Simulation summary

With HSE06 hybrid DFT, we obtain for ordered Sn0.5Ge0.5Te (P4/mmm, No. 123) (remark: doubtful: it includes the strain energy of another functional's geometry) a mixing enthalpy with respect to Fm-3m SnTe and Fm-3m GeTe of 40.12 meV per atom.